DFT results

[r2SCAN meta-GGA] hcp palladium (remark: without LO-TO splitting): highest-frequency Γ mode without LO–TO splitting = 213 cm-1
[DFT (PBEsol)] cubic InLa [Pm-3m], using the ThLa cell parameters (remark: without LO-TO splitting): highest-frequency Γ mode without LO–TO splitting = 88 cm-1
[rVV10] WMoSe2Te2 [P-6m2], +2.25% uniaxial strain along [1-100], other dimensions held (remark: without LO-TO splitting): highest-frequency Γ mode without LO–TO splitting = 276 cm-1
[DFT-LDA] InAlSb2 [P-4m2] (remark: without LO-TO splitting): highest-frequency Γ mode without LO–TO splitting = 312 cm-1
[SevenNet-l3i5 (machine-learned potential)] hexagonal Ni4InSi [P-6m2] (remark: without LO-TO splitting): highest-frequency Γ mode without LO–TO splitting = 308 cm-1
[SevenNet-l3i5 (machine-learned potential)] monoclinic In2Sb2AlP5 [Cm] (remark: doubtful: it relaxed to a cell whose proportions differ from the given one's by over 8%; without LO-TO splitting): highest-frequency Γ mode without LO–TO splitting = 413 cm-1
[RPBE] rock-salt HfN [Fm-3m] (remark: without LO-TO splitting): highest-frequency Γ mode without LO–TO splitting = 473 cm-1
[Stillinger-Weber (force field)] trigonal CdHg2Te3 [P3m1] (remark: without LO-TO splitting): highest-frequency Γ mode without LO–TO splitting = 198 cm-1